Simulation summary

Formula & Space group & Theory & Remark & Result \\
\hline
LaYO$_2$(O$_2$) & Cm & r2SCAN & signs depend on the cell's orientation & piezoelectric constant d31 0.6 pC/N; piezoelectric constant d32 1.0 pC/N; piezoelectric constant d33 -1.5 pC/N; piezoelectric constant d35 -1.4 pC/N \\
ZnBeSe$_2$ & I$\bar{4}$2d & r2SCAN & signs depend on the cell's orientation & piezoelectric constant d14 -1.5 pC/N; piezoelectric constant d36 -2.1 pC/N \\
Zn$_2$Sn$_2$Sb$_3$P & C2 & r²SCAN+rVV10 and r²SCAN & signs depend on the cell's orientation & piezoelectric constant d34 -1.0 pC/N; piezoelectric constant d36 -1.4 pC/N \\
Ag$_4$CdGe$_2$S$_7$ & Cc & r2SCAN & signs depend on the cell's orientation & piezoelectric constant d11 -1.4 pC/N; piezoelectric constant d12 -7.6 pC/N; piezoelectric constant d13 7.0 pC/N; piezoelectric constant d15 7.2 pC/N; piezoelectric constant d24 -10.0 pC/N; piezoelectric constant d26 -11.3 pC/N \\
KSmGeSe$_4$ & P2$_1$ & r²SCAN+rVV10 and r²SCAN & signs depend on the cell's orientation & piezoelectric constant d34 -3.4 pC/N; piezoelectric constant d36 1.6 pC/N \\
lenaite (silver iron sulfide) & - & r²SCAN and HSE06 & signs depend on the cell's orientation & piezoelectric constant d14 8.7 pC/N; piezoelectric constant d36 6.3 pC/N \\
PdSeS & P2$_1$2$_1$2$_1$ & r²SCAN+rVV10 and r²SCAN & signs depend on the cell's orientation & piezoelectric constant d14 -0.5 pC/N; piezoelectric constant d25 -1.0 pC/N; piezoelectric constant d36 -0.4 pC/N \\
CaAlSiH & P3m1 & r2SCAN & signs depend on the cell's orientation & piezoelectric constant d15 -6.6 pC/N; piezoelectric constant d22 4.4 pC/N; piezoelectric constant d31 1.9 pC/N; piezoelectric constant d33 -16.3 pC/N \\
Ba$_4$Ti$_{11}$O$_{26}$ & P1 & r2SCAN & signs depend on the cell's orientation & piezoelectric constant d31 2.1 pC/N; piezoelectric constant d32 -3.9 pC/N; piezoelectric constant d33 -3.4 pC/N; piezoelectric constant d34 -6.3 pC/N; piezoelectric constant d35 0.2 pC/N; piezoelectric constant d36 0.9 pC/N \\
anatase-type tantalum oxynitride & - & r2SCAN & signs depend on the cell's orientation & piezoelectric constant d15 -33.1 pC/N; piezoelectric constant d31 -2.2 pC/N; piezoelectric constant d33 -2.0 pC/N \\
CuZnV$_2$O$_7$ & C2 & r²SCAN and HSE06 & signs depend on the cell's orientation & piezoelectric constant d14 -4.4 pC/N; piezoelectric constant d16 5.0 pC/N; piezoelectric constant d21 -3.2 pC/N; piezoelectric constant d22 0.1 pC/N; piezoelectric constant d23 -0.1 pC/N; piezoelectric constant d25 -2.6 pC/N \\
Be5Te3Se2 & I-4m2 & r2SCAN & signs depend on the cell's orientation & piezoelectric constant d15 4.9 pC/N; piezoelectric constant d31 2.4 pC/N \\
CaSi$_7$N$_{10}$ & Pc & r2SCAN & signs depend on the cell's orientation & piezoelectric constant d31 15.0 pC/N; piezoelectric constant d32 -9.5 pC/N; piezoelectric constant d33 -1.2 pC/N; piezoelectric constant d35 9.8 pC/N \\
MgPtO$_3$ & R3c & r2SCAN & signs depend on the cell's orientation & piezoelectric constant d15 -1.9 pC/N; piezoelectric constant d22 -1.2 pC/N; piezoelectric constant d31 -1.7 pC/N; piezoelectric constant d33 2.8 pC/N \\
Ge$_4$Te$_3$Se & R3m & r²SCAN+rVV10 and r²SCAN & signs depend on the cell's orientation & piezoelectric constant d15 134 pC/N; piezoelectric constant d22 52.8 pC/N; piezoelectric constant d31 -18.1 pC/N; piezoelectric constant d33 73.3 pC/N \\
Mg$_2$Cd$_3$TeS$_4$ & I$\bar{4}$m2 & r²SCAN+rVV10 and r²SCAN & signs depend on the cell's orientation & piezoelectric constant d15 -9.5 pC/N; piezoelectric constant d31 -6.7 pC/N \\
monoclinic gallium(III) sulfide & Cc & r2SCAN & signs depend on the cell's orientation & piezoelectric constant d11 3.0 pC/N; piezoelectric constant d12 0.5 pC/N; piezoelectric constant d13 -1.1 pC/N; piezoelectric constant d15 3.7 pC/N; piezoelectric constant d24 4.7 pC/N; piezoelectric constant d26 1.3 pC/N \\
lithium scandium pyrophosphate & P2$_1$ & r2SCAN & signs depend on the cell's orientation & piezoelectric constant d14 2.2 pC/N; piezoelectric constant d16 1.9 pC/N; piezoelectric constant d21 2.2 pC/N; piezoelectric constant d22 0.6 pC/N; piezoelectric constant d23 0.5 pC/N; piezoelectric constant d25 2.5 pC/N \\
MgBe$_2$Se$_3$ & Cc & r2SCAN & signs depend on the cell's orientation & piezoelectric constant d11 0.1 pC/N; piezoelectric constant d12 -0.6 pC/N; piezoelectric constant d13 0.5 pC/N; piezoelectric constant d15 -1.3 pC/N; piezoelectric constant d24 -1.6 pC/N; piezoelectric constant d26 -0.7 pC/N \\
CdC$_7$H$_2$O$_6$·3H$_2$O & P1 & r2SCAN & signs depend on the cell's orientation & piezoelectric constant d11 11.6 pC/N; piezoelectric constant d12 -2.4 pC/N; piezoelectric constant d13 -3.8 pC/N; piezoelectric constant d14 7.2 pC/N; piezoelectric constant d15 7.0 pC/N; piezoelectric constant d16 9.3 pC/N \\
BiAlO$_3$ & R3m & r2SCAN & signs depend on the cell's orientation & piezoelectric constant d15 174 pC/N; piezoelectric constant d22 -34.5 pC/N; piezoelectric constant d31 5.2 pC/N; piezoelectric constant d33 8.1 pC/N \\
MgTi2VO6 & R3 & r²SCAN+U and HSE06 & signs depend on the cell's orientation & piezoelectric constant d11 1.5 pC/N; piezoelectric constant d14 0.6 pC/N; piezoelectric constant d15 29.5 pC/N; piezoelectric constant d22 4.9 pC/N; piezoelectric constant d31 0.4 pC/N; piezoelectric constant d33 6.0 pC/N \\
InPS$_4$ & I$\bar{4}$ & r2SCAN & signs depend on the cell's orientation & piezoelectric constant d14 -1.6 pC/N; piezoelectric constant d15 -1.3 pC/N; piezoelectric constant d31 -5.9 pC/N; piezoelectric constant d36 -16.2 pC/N \\
Cu3VTe3S & R3m & r2SCAN & signs depend on the cell's orientation & piezoelectric constant d15 5.7 pC/N; piezoelectric constant d22 1.3 pC/N; piezoelectric constant d31 1.6 pC/N; piezoelectric constant d33 -4.6 pC/N \\
hexagonal La₃MnInS₇ & P6₃ & r²SCAN and HSE06 & signs depend on the cell's orientation & piezoelectric constant d14 -1.1 pC/N; piezoelectric constant d15 0.2 pC/N; piezoelectric constant d31 11.7 pC/N; piezoelectric constant d33 -38.5 pC/N \\
MgCdTe$_2$ & Pm & r²SCAN+rVV10 and r²SCAN & signs depend on the cell's orientation & piezoelectric constant d11 -1.8 pC/N; piezoelectric constant d12 1.1 pC/N; piezoelectric constant d13 1.6 pC/N; piezoelectric constant d15 -0.8 pC/N; piezoelectric constant d24 -4.1 pC/N; piezoelectric constant d26 0.7 pC/N \\
La$_3$Y$_{13}$O$_{24}$ & C2 & r2SCAN & signs depend on the cell's orientation & piezoelectric constant d14 -0.1 pC/N; piezoelectric constant d16 -1.8 pC/N; piezoelectric constant d21 -0.5 pC/N; piezoelectric constant d22 -0.4 pC/N; piezoelectric constant d23 0.5 pC/N; piezoelectric constant d25 0.2 pC/N \\
Ba$_2$SnSb$_2$ & Cmc2$_1$ & r²SCAN+rVV10 and r²SCAN & signs depend on the cell's orientation & piezoelectric constant d15 -15.8 pC/N; piezoelectric constant d24 -20.8 pC/N; piezoelectric constant d31 -5.2 pC/N; piezoelectric constant d32 -1.3 pC/N; piezoelectric constant d33 7.5 pC/N \\
Cu3VTe2Se2 & Cmm2 & r2SCAN & signs depend on the cell's orientation & piezoelectric constant d15 7.4 pC/N; piezoelectric constant d24 -8.2 pC/N; piezoelectric constant d31 1.2 pC/N; piezoelectric constant d32 -3.6 pC/N; piezoelectric constant d33 0.7 pC/N \\
InV3O8 & P1 & r²SCAN+U and HSE06 & signs depend on the cell's orientation & piezoelectric constant d11 -10.5 pC/N; piezoelectric constant d12 2.5 pC/N; piezoelectric constant d13 4.8 pC/N; piezoelectric constant d14 1.4 pC/N; piezoelectric constant d15 6.8 pC/N; piezoelectric constant d16 3.8 pC/N \\
WO$_2$(SeO$_3$) & Cc & r2SCAN & signs depend on the cell's orientation & piezoelectric constant d11 18.3 pC/N; piezoelectric constant d12 -0.2 pC/N; piezoelectric constant d13 3.1 pC/N; piezoelectric constant d15 1.6 pC/N; piezoelectric constant d24 9.4 pC/N; piezoelectric constant d26 23.9 pC/N \\
half-Heusler TiRhBi & - & r2SCAN & signs depend on the cell's orientation & piezoelectric constant d14 -27.5 pC/N \\